Simulation summary

atomic O adsorbed on Pt(111), with a quarter layer of O in fcc hollows (2×2), coverage 0.94 per nm² by vdW-DF2 -> shortest O(adsorbate)-Pt(surface) bond length 2.06 Å